Calculated properties

[r2SCAN] intermetallic TaRh [P4/mmm, no. 123]: mean energy for a set of vacant lattice sites = 2.22 eV
[r2SCAN] ordered Fe2Ga0.5Al2.5 [Pmmm, no. 47]: mean energy for a set of vacant lattice sites = 0.34 eV
[r2SCAN] intermetallic Zr2Fe3Pd [R-3m, no. 166]: mean energy for a set of vacant lattice sites = 2.39 eV
[r2SCAN] NbRhSi (niobium rhodium silicide) [Pnma, no. 62]: mean energy for a set of vacant lattice sites = 2.75 eV
[r2SCAN] intermetallic TiNi3 [P63/mmc, no. 194]: mean energy for a set of vacant lattice sites = 2.11 eV
[r2SCAN] UAl3 (uranium trialuminide) [P63/mmc, no. 194]: mean energy for a set of vacant lattice sites = 1.77 eV
[r2SCAN] Fe2Co3Ga [P-3m1]: mean energy for a set of vacant lattice sites = 1.43 eV
[r2SCAN] CaRu2Ge2 (calcium ruthenium germanide) [P4/nmm, no. 129]: mean energy for a set of vacant lattice sites = 1.02 eV
[r2SCAN] intermetallic Mg2IrGa [P63/mmc, no. 194]: mean energy for a set of vacant lattice sites = 1.25 eV
[r2SCAN] Ca2YTh3Sb6 (calcium yttrium thorium antimonide) [C2/c, no. 15]: mean energy for a set of vacant lattice sites = 2.48 eV
[r2SCAN] Zr2NiRuSi2 (zirconium nickel ruthenium silicide) [Pmc21, no. 26]: mean energy for a set of vacant lattice sites = 2.15 eV
[r2SCAN] intermetallic FeCo4Ga5 [P4/mmm, no. 123]: mean energy for a set of vacant lattice sites = 0.17 eV